When ZrO2:Al (monoclinic P21/c, 6.25 cat.% Al, compensating V_O at 1.56% of O sites, dopants sequentially filling adjacent cation planes ⊥ polar-phase c axis) (fully relaxed Zr30Al2O63 supercell) is calculated with HSE06 (remark: not checked against measurements), the shortest edge of the pseudocubic cell is 5.139 Å, the middle edge of the pseudocubic cell is 5.167 Å and the longest edge of the pseudocubic cell is 5.326 Å.
When thermal ALD of Ir on Ir(111) using Ir(CH2CHCH2)3 and O2 (doses: 10 Pa for 2 s then 100 Pa for 10 s, with 5 s purges) is calculated with a mean-field microkinetic model on rev-vdW-DF2 (worse than guessing on published processes) (remark: this model missed its lab check; the precursor already loosens a ligand as it lands; the model has no sink for the precursor's carbon, so any that stays limits growth; self-limited growth, with solid C favoured; not yet steady), the net Ir growth per cycle (100 °C) is 0.97 atoms/nm².
We ran harmonic transition-state theory on optB88-vdW//rev-vdW-DF2 on the reaction MoO(acac)2(OH)* → MoO2(acac)2* + H* on Mo(111) (acac: acetylacetonate) (remark: the same calculation in rev-vdW-DF2 missed its lab check on barriers; the barrier may be far too high, as the path may not begin at the reactant's lowest pose) and found that its log10 of the backward rate constant in s⁻¹ (300 °C, per site at unit coverages) is 0.4.
We ran HSE06 on r2SCAN+rVV10 geometries on the 180° (010) wall between ferroelectric domains of Pca21 orthorhombic Hf0.625Zr0.375O2 (tetragonal component switched, polar layers matched across the boundary, locally orthorhombic Pbca, one sample of random alloy disorder on 168 sites) (remark: not checked against measurements) and found that its wall energy is -14 mJ/m².
We ran r2SCAN on the Al-N pair (Al on Si's site and N off-centre on a vacant Ni site) in orthorhombic NiSi in Pnma (MnP prototype, 96 sites in the supercell, d = 1.89 Å, site distance 2.31 Å, common host neighbours: 1, 2 Si + 1 Ni around N) (remark: not checked against measurements; may include binding to the vacancy beside N; the interaction reaches far, so further shells and periodic images may matter) and found that its binding energy (positive if they attract) is 0.335 eV.
We ran PBEsol on perovskite CaTiO3 with 2 Na for Ca and 1 O vacancy in 8 formula units (lowest arrangement found, stress-free, space group P1, pseudocubic axes a ≤ b ≤ c, single domain at 0 K and fixed strain) (remark: the same calculation in r2SCAN+rVV10 missed its lab check; the perovskite cell's tilts and polarity may come from its cation order; seems to include a switch that may be irreversible; the cell is polar, so this may be a frozen ferroelectric's response; r2SCAN+rVV10 overestimates undoped CaTiO3's permittivity) and found that its permittivity between fields of ±1 MV/cm (along c) is 169, its polarization induced by 1 MV/cm (along c, in the stiffer sense) is 11.81 μC/cm², its energy density stored at 1 MV/cm (along c, in the stiffer sense) is 3.94 J/cm³, its polarization induced by 1 MV/cm (along c, in the softer sense) is 17.97 μC/cm² and its energy density stored at 1 MV/cm (along c, in the softer sense) is 4.12 J/cm³.
We ran r2SCAN on Fe migration by the vacancy mechanism in Ti2AlC in P63/mmc (on Al's site, paired with a vacancy of Al) and found that its magnetic moment of Fe (at the transition state) is 2.80 μB, its relaxation volume (at the transition state) is -0.5 Å³, its shortest Fe-Al distance (at the transition state) is 2.76 Å and its shortest Fe-Ti distance (at the transition state) is 2.77 Å.
We ran r2SCAN on B-site Os in hexagonal TiB2 in P6/mmm and found that its Bader charge of Os is -1.47 e, its magnetic moment of Os is 0 μB, its relaxation volume is 19.0 Å³, its shortest Os-B distance is 1.97 Å and its shortest Os-Ti distance is 2.47 Å.
When the gas-phase protolysis TiCp(OH)2Cl + H2O → TiCp(OH)3 + HCl is calculated with r2SCAN-D4//ωB97X-D3(BJ) (remark: the same calculation in ωB97M-V missed its lab check on activation energies; the saddle lies below the separated products), the activation enthalpy at 298 K (from separated reactants, singlet path) is 14.7 kJ/mol.
When the tetragonal polymorph of ZrO2 (P42/nmc) with 3.12% of its cation sites taken by Si and 3.12% by Ti (zero stress, one Zr30SiTiO64 special quasirandom structure (SQS)) is calculated with r2SCAN (remark: not checked against measurements), the mean optical permittivity is 5.04.
We ran rev-vdW-DF2//r2SCAN+rVV10 on a neutral Bi atom on Si's site in adsorbate-free Ge-terminated Si(001) surface with 2×1 periodicity (surface cell area 2.36 nm²) (remark: r2SCAN+rVV10 missed its lab check; may include the trapping of the dopant's carrier; the reference's carrier lies at the surface, so it depends on that one's depth) and found that its segregation energy from the ninth atomic layer to the second atomic layer (negative if favourable) is -0.92 eV, its segregation energy from the ninth atomic layer to the third atomic layer (between the dimer rows) (negative if favourable) is -0.45 eV, its segregation energy from the ninth atomic layer to the third atomic layer (under a dimer row) (negative if favourable) is -0.28 eV, its segregation energy from the ninth atomic layer to the fourth atomic layer (between the dimer rows) (negative if favourable) is -0.39 eV, its segregation energy from the ninth atomic layer to the fourth atomic layer (under a dimer row) (negative if favourable) is -0.22 eV and its segregation energy from the ninth atomic layer to the sixth atomic layer (negative if favourable) is -0.14 eV.
We ran r2SCAN+rVV10 on the reaction Sn-O + CH3OH → Sn-OCH3 + H-O of one molecule with one Sn-O bond in vitreous SnO2 (before the molecule approaches the Sn of one SnO6 unit, at a typical 2.13 Å bond whose leaving O is shared by 3 Sn at 99° and 105° to it) (remark: a learned potential made the glass) and found that its Bader charge of the attacked Sn is 2.52 e and its Bader charge of the leaving O is -1.26 e.
We ran HSE06-D3(BJ)//r2SCAN+rVV10 with a ωB97M-V cluster correction on the reaction Si-O-H* + SiMe3(NMe2) → Si-O-SiMe3* + HNMe2 (next cycle's ligand exchange; following O-H* + SiCl4 → O-SiCl3* + HCl and then O-SiCl3* + H2O → O-SiCl2(OH)* + HCl and then O-SiCl2(OH)* + H2O → O-SiCl(OH)2* + HCl and then O-SiCl(OH)2* + H2O → O-Si(OH)3* + HCl; the grafted Si is bonded to one O of the surface) on α-cristobalite SiO2(101) slab with 4.9 single Si–OH groups per square nanometer of surface (1.63 nm² surface cell) (remark: not checked against measurements) and found that its adsorption energy before reaction (negative if bound) is -0.99 eV, its reaction energy (from the separated reactants to the separated products) is -1.02 eV, its reaction energy (from the separated reactants to the adsorbed products, before desorption) is -1.35 eV and its desorption energy of the gaseous product is 0.33 eV.
We ran RPBE ΔSCF on r2SCAN+rVV10 geometries on an O atom (in C12H9Co2O6; bonded to C; O-C 1.14 Å; one of 2 alike) of reacted dicobalt hexacarbonyl tert-butylacetylene (split into C12H9Co2O6 (on Pt) and H (on Pt)) on clean (111) surface of platinum (adsorbed at a surface density of 0.94 × 10¹⁴ per cm²) (remark: its lab check passed, but had no case like this; other products may be lower; a charge-transfer final state, so the main line may lie higher) and found that its core-level O 1s binding energy (from the Fermi level, calibrated to one measured line) is 532.43 eV.
When S on the Zn site in zinc-blende ZnS (ground-state configuration in each charge state) is calculated with r2SCAN (remark: not checked against measurements), the relaxation volume (charge +1, Fermi level at the valence band top) is 15.1 Å³, the relaxation volume (charge +1, Fermi level at the conduction band bottom) is 24.5 Å³, the slope of the formation energy with tensile biaxial strain in the (001) plane (charge +1, Fermi level at the valence band top, minimum over orientations) is -86 meV/%, the slope of the formation energy with tensile biaxial strain in the (001) plane (charge +1, Fermi level at the valence band top, maximum over orientations) is -8 meV/%, the slope of the formation energy with tensile strain under uniaxial stress along [110] (charge +1, Fermi level at the valence band top, minimum over orientations) is -44 meV/% and the slope of the formation energy with tensile strain under uniaxial stress along [110] (charge +1, Fermi level at the valence band top, maximum over orientations) is 34 meV/%.
When SiMe3(NHSiMe3) adsorbed on a free monolayer of WSe2 (coverage 0.66 per nm², intact) is calculated with r2SCAN+rVV10 (remark: not checked against measurements), the adsorption energy (negative if bound) is -0.53 eV.
When interstitial P in Co in P63/mmc (ferromagnetic, most stable site, P next to 8 Co) is calculated with RPBE, the Bader charge of P is -0.29 e, the Bader volume of P is 11.3 Å³, the magnetic moment of P is 0.04 μB and the change in total magnetic moment from the perfect crystal is -2.8 μB.
We ran r2SCAN+rVV10 on rescaled rev-vdW-DF2 geometries on Cl(ads) on the Rh (110) facet (chlorine in the energetically favored site, area density 1.6 nm⁻²) (remark: the same calculation in rev-vdW-DF2 missed its lab check on pure metals) and found that its adsorption energy (Cl taken from gaseous HCl minus ½ H2, negative if exothermic) is -1.54 eV.
When AlH3(N(CH3)3) adsorbate on Ru(0001) predosed with 9.8 O per square nanometre (1.02 nm² surface supercell) is calculated with rev-vdW-DF2 (remark: this method missed its lab check on clean surfaces; it may split as it lands), the adsorption energy (negative if bound) is -3.64 eV and the change in adsorption energy from the clean surface (positive if weaker) is 0.52 eV.
When amorphous Ga-Zn-O with Ga:Zn = 1:5 (quenched structure 3, no defects) is calculated with LAK ΔSCF on r2SCAN geometries (remark: such values missed their lab check; a learned potential made the glass), the change in the mean binding-energy difference O 1s less Ga 2p (relative to crystalline β-Ga2O3) is -0.19 eV and the change in the mean binding-energy difference O 1s less Zn 2p (relative to crystalline ZnO) is -0.25 eV.
When Cl trapped at a vacancy of Si in Ti5Si3 in P63/mcm (Cl next to 9 Ti and 2 Si, including the vacancy's formation, Cl taken from Cl2 gas, removed Si referred to the pure element) is calculated with PBEsol on rescaled r2SCAN geometries (remark: not checked against measurements), the solution energy (without zero-point energy) is 1.28 eV and the solution energy (with zero-point energy from r2SCAN) is 1.30 eV.
When Zr_i migration in cubic BAs in F-43m (path: the lowest for long-range travel, charge 0) is calculated with r2SCAN (remark: a doubtful electronic state; not checked against measurements), the lowest principal value of the saddle's elastic dipole less the ground state's orientation average (positive if it expands the crystal) is -2.6 eV, the middle principal value of the saddle's elastic dipole less the ground state's orientation average (positive if it expands the crystal) is 4.0 eV and the highest principal value of the saddle's elastic dipole less the ground state's orientation average (positive if it expands the crystal) is 20.4 eV.
We ran PBE0-D3(BJ)/SMD//B3LYP-D4 on the aqueous oxidation of the Si-Si bond of SiH2(NH2)-SiH3 (a cluster model of silicon-rich nitride) by peracetic acid (3 additional explicit water molecules, 1 M etchant, stepwise oxidation) (remark: this method missed its lab check; probably overstates the barrier, as another protonated group would leave first) and found that its Gibbs energy barrier at 25 °C (largest rise from the reactants or any minimum reached first) is 29.7 kJ/mol and its log10 of the Eyring rate per bond in s⁻¹ (25 °C, 1 mol/L of etchant) is 7.6.
We ran LAK ΔSCF on r2SCAN geometries on an O atom (neighbours Ga at 1.85 Å (which has 4 O), Zn at 1.91 Å (4 O), In at 2.11 Å (5 O)) in amorphous In-Ga-Zn oxide (In:Ga:Zn = 1:1:4) (defect-free, quenched sample 5) (remark: not checked against measurements; a learned potential made the glass) and found that its core-level O 1s binding-energy shift (relative to its element's mean in the defect-free film) is -0.41 eV.
When the reaction I2* → 2 I* on Al-terminated D023-ZrAl3(110) is calculated with rev-vdW-DF2 (remark: this method missed its lab check; no saddle was found on the path), the energy of the proposed path's top above the adsorbed reactant is 0.00 eV and the energy of the proposed path's top relative to the gas-phase reactant is -1.54 eV.
We ran r2SCAN on a Zn atom (bonded to 4 O; 3.65 Å from the defect) at interstitial H (charge +1; as a hydroxyl; nearest metals Ga at 2.4 Å, Ga at 2.5 Å, Ga at 2.9 Å, Ga at 3.0 Å and Ga at 3.0 Å) in amorphous Ga-Zn-O with Ga:Zn = 5:1 (remark: such values missed their lab check; a learned potential made the glass) and found that its quadrupole coupling C_Q of ⁶⁷Zn is -20.5 MHz and its field-gradient asymmetry η is 0.83.
When V_Si near the fully strained Si0.5Ge0.5/Si(001) heterointerface (2.0 Å into the Si from interface 1, at a site bonded to 4 Si, Fermi level at the VBM of Si0.5Ge0.5, against Si) is calculated with HSE06 (remark: one site in one model; not checked against measurements), the formation energy (charge -2) is 4.63 eV.
We ran r2SCAN on Cr migration by the interstitial mechanism in wurtzite BeO in P63mc (path: the lowest for long-range travel, charge 0) (remark: the supercell may bias an open shell's anisotropy; not checked against measurements) and found that its slope of the migration barrier with tensile biaxial strain in the (001) plane is -247 meV/%, its slope of the migration barrier with tensile strain under uniaxial stress along [100] (minimum over orientations) is -160 meV/% and its slope of the migration barrier with tensile strain under uniaxial stress along [100] (maximum over orientations) is 41 meV/%.
When Mo on Ga's site in β-Ga2O3 in C2/m (charge +2, spin 1/2, on the Ga site with 6 O at a mean 2.00 Å, about Cs symmetry, nucleus: O with 2 Ga at 1.89 to 2.07 Å and 1 Mo at 1.91 Å, 1.91 Å from the atom with the most spin, mean of 2 alike) is calculated with HSE06, the principal ¹⁷O hyperfine value (smallest in size) is 7.30 MHz, the principal ¹⁷O hyperfine value (middle in size) is 13.6 MHz, the principal ¹⁷O hyperfine value (largest in size) is -14.8 MHz and the core-polarization part of the isotropic ¹⁷O hyperfine coupling is 2.44 MHz.
We ran PBEsol on the band of the bend of NH bonded to two Si (the higher in wavenumber of 2 such; one mode per cell) at the reacting site before the step N-MoF5* + NH3 → N-MoF4(NH2)* + HF (earlier: MoF6 binds at N-H and loses F as HF; one surface proton had also moved) on NH2/NH-terminated β-Si3N4(0001) (6.0 NH2 nm⁻², 6.0 NH nm⁻²) (1.5 nm² supercell) (remark: not checked against measurements; rough, from few k-points) and found that its infrared intensity (per cell, summed over both in-plane directions) is 200 km/mol.
When Ni(tmeda)(C2H5)Cl adsorbed on Al-terminated NiAl(100) (tmeda: tetramethylethylenediamine) is calculated with RPBE//rev-vdW-DF2 (remark: the same calculation in rev-vdW-DF2 missed its lab check; a bond is so stretched that an adsorbate may be little more than its pieces; a pose with a barely broken bond is lower; some starts fell apart, so it may be short-lived), the formation energy (against Ni(s), CH4(g), NH3(g), HCl(g) and H2(g)) is 8.29 eV.
We ran RPBE on Zr-segregated Cu(111)/Ti(0001) coincidence interface (area per solute 0.66 nm², surface cell ratio 4:3, relative rotation 30°, residual Ti strain -0.6% / -0.6%) (remark: the same calculation in r2SCAN missed its lab check; an idealized interface, with no sites tried inside the Ti; the conductor would break within itself first) and found that its Rice-Wang change in the work of separation per solute atom (negative if embrittling) (solute on the Cu fracture surface) is 0.15 eV.